| compound | system | theory | remark | work of separation for cohesive failure in the Ir, leaving its interfacial layer bonded to the other side [J m-2] |
|---|---|---|---|---|
| coincidence interface of Ir(111) with Al-terminated α-Al2O3(0001) | 3:1 surface unit cells, twist angle 30°, in-plane strain in Al$_{2}$O$_{3}$ of -1.1% and -1.1% | PBEsol | not checked against measurements; an idealized interface | 5.52 |